## N-terminated (10-11) surface of ε-phase TaN with a layer of adsorbed Ta atoms, supercell area of 1.12 nm²
r2SCAN+rVV10//rev-vdW-DF2 results
remark: not checked against measurements
mean formation energy per adsorbate (0.9 per nm², against Ta(s)): 1.78 eV
mean formation energy per adsorbate (14.3 per nm², against Ta(s)): 0.50 eV

## CH2CHCH2/Pt(111), supercell area of 1.29 nm²
RPBE//rev-vdW-DF2 results
remark: a forced packing, past saturation
mean formation energy per adsorbate (7.0 per nm², against CH4(g) and H2(g)): 4.42 eV